Zn7S3Se4 (space group R3m), P substituting for Se (site 2 of 4), 1 in 12 by DFT-LDA (remark: doubtful: the moment doesn't fit the electron count, so bands are partly filled on this k-mesh) -> net μ_spin per cell 0.546 μB, largest local magnetic moment (spin contribution) 0.063 μB
Cl<sub>5</sub>NiRb<sub>2</sub> (space group I4mm, tetragonal), substitutional potassium on the rubidium site, 1 of 8 replaced by DFT (PBEsol) -> net μ_spin per cell 4 μB, largest local magnetic moment (spin contribution) 0.649 μB
Ga2AlP3 (space group Cm, no. 8), neutral V_Ga center (site 4 of 4), 36-atom simulation cell by PBEsol+SOC (remark: doubtful: the moment doesn't fit the electron count, so bands are partly filled on this k-mesh) -> net μ_spin per cell 1.332 μB, largest local magnetic moment (spin contribution) 0.198 μB, largest magnitude of the atomic orbital moment μL 0.001 μB
TiVCl6 (space group C2/m, no. 12), Mn_V center, site fraction 1/4 by r2SCAN+rVV10 -> net μ_spin per cell 2 μB, largest local magnetic moment (spin contribution) 4.463 μB
LiUN2 (space group I41/amd), B substituting for N, 1 in 16 by hybrid DFT (HSE06) -> net μ_spin per cell 6 μB, largest local magnetic moment (spin contribution) 0.915 μB
T-YNbO4, Re_Nb center, site fraction 1/8 by r2SCAN+rVV10 -> net μ_spin per cell 2 μB, largest local magnetic moment (spin contribution) 0.960 μB
MgCrO4 (space group C2/m, no. 12), neutral V_Mg center (site 2 of 2), 24-atom simulation cell by PBEsol+U -> net μ_spin per cell 2 μB, largest local magnetic moment (spin contribution) 0.582 μB
YAlGeO5 (space group Pbam, no. 55), F_O center (next to 2 Ge), site fraction 1/20 by DFT (PBEsol) (remark: doubtful: the moment doesn't fit the electron count, so bands are partly filled on this k-mesh) -> net μ_spin per cell 0.559 μB, largest local magnetic moment (spin contribution) 0.070 μB
antiferrodistortive SrTiO3, neutral Sr_Ti center, 40-atom simulation cell by PBEsol+U -> net μ_spin per cell 2 μB, largest local magnetic moment (spin contribution) 0.407 μB
Al5As2Sb3 (space group R3m, no. 160), neutral V_Al center (site 5 of 5), 40-atom simulation cell by DFT-LDA (remark: doubtful) -> net μ_spin per cell 1 μB
β-Y2Si2O7, B_Si center, site fraction 1/6 by PBEsol+U -> net μ_spin per cell 1 μB, largest local magnetic moment (spin contribution) 0.529 μB
GaAl3P3Sb (space group P3m1), neutral Al vacancy (next to 4 P), 32-atom cell by DFT (r2SCAN) (remark: doubtful: the moment doesn't fit the electron count, so bands are partly filled on this k-mesh) -> net μ_spin per cell 1.41 μB, largest local magnetic moment (spin contribution) 0.340 μB